PBEsol ΔSCF on HSE06 geometries predicts that a Si atom (bonded to 3 O at 1.63 to 1.65 Å and 1 Si at 2.37 Å; 1.4 Å from the defect's centre; 5.6 Å into the amorphous SiO2 from the interface) at an O vacancy (charge 0; 5.7 Å into the amorphous SiO2 from the interface) in a stack of a-SiO2/a-InGaZnO4 stack (model 2) (remark: atoms' shifts narrowly missed their lab check; one small model of the interface; the frozen core made Si's shifts 12% too large in test molecules) has a Si 2p binding energy shift relative to the average inside the defect-free amorphous SiO2 of -0.35 eV, an initial-state contribution to the Si 2p core-level shift relative to the mean line position inside defect-free amorphous SiO2 of 0.05 eV and a core-hole relaxation contribution to the Si 2p chemical shift vs. the defect-free a-SiO2 interior average of -0.40 eV.
HSE06 ΔSCF predicts that a Si atom (bonded to 3 O at 1.67 to 1.71 Å; 2.2 Å from the defect's centre; 0.9 Å into the amorphous SiO2 from the interface) at an O vacancy with added 2 H (charge -2; 1.1 Å into the amorphous HfO2 from the interface) in a stack of amorphous HfO2/amorphous SiO2 heterostructure (remark: atoms' shifts narrowly missed their lab check; one small model of the interface; the frozen core made Si's shifts 12% too large in test molecules) has a Si 2p binding energy shift relative to the average inside the defect-free amorphous SiO2 of -2.28 eV.